half-Heusler HfIrBi | r2SCAN | net moment 0.00 μB per atom
monoclinic LiAl2SiB6O13(OH)3 in Cm | r2SCAN | density 3.46 g/cm³ | energy above competing phases 100 meV/atom | cohesive energy 5.98 eV/atom
orthorhombic Sb in Imma | r2SCAN+D4 | density 6.62 g/cm³ | energy above competing phases 9 meV/atom | states at Fermi level 0.07 per eV per atom [experiment: Sb (rhombohedral, R-3m): density = 6.7 g/cm³ (293 K)]
cubic Cs3As7 in F-43m, (311) surface | r2SCAN (remark: perhaps lowered by a distortion) | surface energy 0.08 J/m²
Sn(OH)Br in P21/m | r2SCAN+rVV10 | density 4.50 g/cm³ | energy above competing phases 22 meV/atom | cohesive energy 3.60 eV/atom
tetragonal Cu2ZnI4 in I-42m | r2SCAN | shear modulus 12 GPa | Young's modulus 32 GPa
ZrGaSi2 in Cmcm | r2SCAN | calculated band gap 0.00 eV
rhombohedral TaRe2C2 in R-3m | r2SCAN | net moment 0.00 μB per atom
trigonal Cd2AuSbS4 in P-3m1 | r2SCAN | density 5.32 g/cm³ | energy above competing phases 56 meV/atom | cohesive energy 2.96 eV/atom
monoclinic Ni3(PO4)2 in P2_1/c | r2SCAN | energy of formation -1.86 eV per atom
monoclinic In12P10S3 in Cc | r2SCAN+rVV10 | energy of formation -0.42 eV per atom
triclinic AuScO in P-1 | r2SCAN | volume 14.7 Å³ per atom
rhombohedral Tl2Se3 in R-3m | r2SCAN+rVV10 | density 8.30 g/cm³ | energy above competing phases 116 meV/atom | cohesive energy 2.74 eV/atom | states at Fermi level 0.21 per eV per atom
Au2S in Pn-3m, no spin | r2SCAN+rVV10 | density 9.78 g/cm³ | cohesive energy 3.60 eV/atom [experiment: Au2S (cubic, Pn-3m): density = 11 g/cm³ (298 K)]
tetragonal RaAcGe3 in I-42d | HSE06 | volume 31.4 Å³ per atom
Ga3Se4 in P2/m | r2SCAN+rVV10 | volume 25.4 Å³ per atom